First-principles data

OH-terminated amorphous SiO2 (4.1 OH nm⁻²), (cyclopentadienyl)tris(dimethylamido)hafnium adsorbed on a full inhibitor layer of butylphosphonic acid (bound by BuPO3H2 + OH* → PC4H10O3* + H2O; 3.4 per nm²), 1.45 nm² cell, gas at 10 Pa; transition-state theory on rev-vdW-DF2//r2SCAN+rVV10 (remark: not checked against measurements; one patch of a glass that a learned potential made; the slab has a lower form; with estimated vibrations); log₁₀ of the equilibrium fractional surface coverage of the undissociated molecule at 250 °C, reactions excluded: -10.0
clean (100) surface of TiN, bis(ethylcyclopentadienyl)ruthenium adsorbed on a full inhibitor layer of pyrrole (bound by pyrrole → C4H4N* + ½ H2; 3.9 per nm²), 1.78 nm² cell, gas at 10 Pa; transition-state theory on optB88-vdW//r2SCAN+rVV10 (remark: not checked against measurements; the inhibitors move aside, over an unknown barrier; with estimated vibrations); log₁₀ of the equilibrium fractional surface coverage of the undissociated molecule at 250 °C, reactions excluded: -7.8
a-Si3N4 surface bearing 4.3 NH2 groups and 4.3 NH groups per nm², Mo(C6H6)2 adsorbed on a full inhibitor layer of acetic acid (bound by AcOH + NH2* → C2H3O2* + NH3; 4.3 per nm²), 1.16 nm² cell, gas at 10 Pa; transition-state theory on r2SCAN+rVV10 (remark: not checked against measurements; a structure isn't fully relaxed; one patch of a glass that a learned potential made; the slab has a lower form; with estimated vibrations); log₁₀ of the equilibrium fractional surface coverage of the undissociated molecule at 250 °C, reactions excluded: -6.2
OH-terminated amorphous Al2O3 (7.2 OH nm⁻²), Mo(CO)6 adsorbed on a full inhibitor layer of methanethiol (bound by MeSH + OH* → CH3S* + H2O; 4.5 per nm²), 1.11 nm² cell, gas at 10 Pa; transition-state theory on rev-vdW-DF2//r2SCAN+rVV10 (remark: not checked against measurements; one patch of a glass that a learned potential made; the slab has a lower form; with estimated vibrations); log₁₀ of the equilibrium fractional surface coverage of the undissociated molecule at 250 °C, reactions excluded: -8.1